DFT results

CsNa₂SbSe₂S₂ (No. 42) was studied in LDA (remark: doubtful: it includes the strain energy of another functional's geometry), where its enthalpy of mixing ΔH_mix from the I4̄2m end members CsNa₂SbSe₄ and CsNa₂SbS₄ equals -2.022 meV/atom. CsNa₂SbSeS₃ (No. 8) was studied in HSE06 (remark: doubtful: it includes the strain energy of another functional's geometry), where its enthalpy of mixing ΔH_mix from the I4̄2m end members CsNa₂SbSe₄ and CsNa₂SbS₄ equals 1.470 meV/atom.